Simulation summary

At the r2SCAN on HSE06 geometries level, a vacancy of O next to interstitial H in hexagonal La2O3 (P-3m1) (charge -2, spin 3/2, on the O site with 4 La at a mean 2.39 Å, about C3v symmetry, nucleus: La with 7 O at 2.35 to 2.86 Å and 1 H at 2.44 Å, 6.07 Å from the atom with the most spin) (remark: hardly checked against measurements for such a metal; the ground state is unsure; the orbital term is left out, and may be large; the isotropic part lacks core polarization) shows an A_iso(¹³⁹La) of 13.4 MHz and a ¹³⁹La dipolar hyperfine term A_dip (A∥ = A_iso + 2A_dip) of 1.95 MHz.